Crystal  Symmetry  System  observed  Method  Remark  Enthalpy of formation [eV/atom]
hafnium monosilicide  Cmmm, no. 65  started as Cmmm  HfSi (Pnma): formation enthalpy -0.737 eV/atom (298 K, listed as formation energy)  DFT-PBE  -  -0.5
VW3Se6Te2  Pm, no. 6  -  -  DFT-PBE  doubtful: it includes the strain energy of another functional's geometry  -0.4
RuCo2NiSi8  R3m, no. 160  -  -  PET-OMat-S (machine-learned potential)  -  -0.4
KPtIn  F-43m  -  -  PW91  doubtful: it includes the strain energy of another functional's geometry  -0.1
ZrWSi4  F222, no. 22  -  -  DFT-PBE  doubtful: it includes the strain energy of another functional's geometry  -0.4
TaTi2C2Si  P-6m2, no. 187  -  -  AM05  -  -0.8
Cd6SeTe5  Cmmm, no. 65  -  -  DFT-PBEsol  -  -0.3
ordered HfGe0.5Si0.5O4  Cmm2, no. 35  -  -  DFT-PBE  -  -2.7